Calculated properties

CaZrSe3 (P63/mmc) was studied in r2SCAN+rVV10 (remark: has imaginary modes), where its most imaginary phonon frequency equals -99 cm-1. Pt₅AlP (P4/mmm, #123) was studied in PBEsol with spin–orbit coupling, where its highest phonon energy equals 45 meV. Within r2SCAN with spin–orbit coupling, Ag₂SnSeS₂ (Cmc2₁, #36) (remark: The undoped crystal's own electrons and holes change the coefficient by 10 μV/K or more up to 10¹⁹ per cm³ at 600 K and up to 10²⁰ at 900 K, and the second set's often at heavier doping and lower temperature too. Those values, of which some even have their sign reversed, hang on the gap, and on giving electrons and holes the same relaxation time. r2SCAN usually makes a gap too narrow. HSE06 gives these bands a gap of 1.04 eV) is found to have a undoped Seebeck coefficient (a, 300 K) of -690 μV/K, a undoped Seebeck coefficient (a, 600 K) of -343 μV/K, a undoped Seebeck coefficient (a, 900 K) of -238 μV/K, a undoped Seebeck coefficient (b, 300 K) of -595 μV/K, a undoped Seebeck coefficient (b, 600 K) of -273 μV/K and a undoped Seebeck coefficient (b, 900 K) of -177 μV/K. Zn₂V₃O₈ (P1, #1) (at 300 K) was studied in r2SCAN+U, where its lattice thermal conductivity (a) equals 8.5 W/(m K), its lattice thermal conductivity (b) equals 7.6 W/(m K) and its lattice thermal conductivity (c) equals 9.0 W/(m K).